{"compound": "zinc tungsten oxide", "space_group": "No. 88", "method": "DFT (PBEsol)", "directional harmonic mean hole mass ⟨1/m_h*⟩⁻¹ [m0]": 2.643}
{"compound": "LuF3", "space_group": "P63/mmc", "method": "HSE06 hybrid DFT", "remark": "doubtful: two programs disagree under PBEsol", "directional harmonic mean hole mass ⟨1/m_h*⟩⁻¹ [m0]": 2.244}
{"compound": "C4H8N10O8", "space_group": "No. 2", "system": "at 3 GPa", "method": "SOGGA", "directional harmonic mean hole mass ⟨1/m_h*⟩⁻¹ [m0]": 3.752}
{"compound": "MgZnSn2P4O16", "space_group": "C2/m", "system": "+3% biaxial strain in the (001) plane", "method": "r2SCAN meta-GGA", "directional harmonic mean hole mass ⟨1/m_h*⟩⁻¹ [m0]": 2.345, "strain energy [meV/atom]": 16.53, "average of the two in-plane principal stresses (tension taken as positive) [GPa]": 7.761}
{"compound": "C22H25Br2NO2S2Pb", "space_group": "No. 2", "method": "rVV10", "directional harmonic mean hole mass ⟨1/m_h*⟩⁻¹ [m0]": 3.866, "Voigt–Reuss–Hill shear modulus [GPa]": 1.98, "Young's modulus E in the Hill approximation [GPa]": 5.57, "Poisson's ratio (Hill)": 0.405}
{"compound": "ordered Si0.5Ge0.5C", "space_group": "No. 156", "system": "at 8 GPa", "method": "mBJ", "directional harmonic mean hole mass ⟨1/m_h*⟩⁻¹ [m0]": 0.628}
{"compound": "Ba2OsN2", "space_group": "No. 139", "method": "mBEEF", "directional harmonic mean hole mass ⟨1/m_h*⟩⁻¹ [m0]": 0.434}
{"compound": "caesium silver bismuth bromide", "space_group": "No. 225", "system": "at 3 GPa", "method": "DFT-LDA", "directional harmonic mean hole mass ⟨1/m_h*⟩⁻¹ [m0]": 0.269}
{"compound": "Sn2SeTe", "system": "sheet, -1% biaxial strain in its plane", "method": "DFT-LDA", "directional harmonic mean hole mass ⟨1/m_h*⟩⁻¹ [m0]": 0.153}
{"compound": "C7H8S", "space_group": "P21", "system": "+2.4% biaxial strain in the (010) plane", "method": "rVV10", "directional harmonic mean hole mass ⟨1/m_h*⟩⁻¹ [m0]": 6.391, "strain energy [meV/atom]": 0.295, "average of the two in-plane principal stresses (tension taken as positive) [GPa]": 0.185}
{"compound": "SnO", "space_group": "I4/m", "system": "-1.2% biaxial strain in the (100) plane", "method": "rev-vdW-DF2", "directional harmonic mean hole mass ⟨1/m_h*⟩⁻¹ [m0]": 0.944, "strain energy [meV/atom]": 1.210, "average of the two in-plane principal stresses (tension taken as positive) [GPa]": -0.609}
{"compound": "BN", "space_group": "P-6m2", "system": "+2% uniaxial strain along [1-100]", "method": "GFN1-xTB (tight binding)", "remark": "doubtful", "directional harmonic mean hole mass ⟨1/m_h*⟩⁻¹ [m0]": 1.877}